{"formula": "PuOCl", "sg": "P4/nmm", "case": "(100) surface, 9.8 Å film", "xc": "PBEsol+U+SOC", "remark": "doubtful: the run may have ended in a false, metastable or unconverged electronic or spin state", "CBM depth below vacuum [eV]": 2.0}
{"formula": "CaZnIn4", "sg": "Cmcm", "case": "(110) surface, 4.3 Å film", "xc": "LDA", "remark": "doubtful: it includes the strain energy of another functional's geometry", "E_surf [J m⁻²]": 0.8}